Computed values

molybdenum(IV) selenide (MoSe2) (#11), (001) biaxial strain, ε = -2.4% by HSE06+D3(BJ) -> electronic density of states near the Fermi level (within about 0.2 eV) 0.092 states/eV per atom